Crystal & Functional & Remark & Energy cost of forming the defect [eV] \\
\hline
HfO$_{2}$:Sr with a 3-fold V$_{O}$ beside the dopant (Δμ(O) = −4.5 eV) & VASP (HSE06 single points, Freysoldt) & Fermi level 2 eV below the conduction edge & 2.74 \\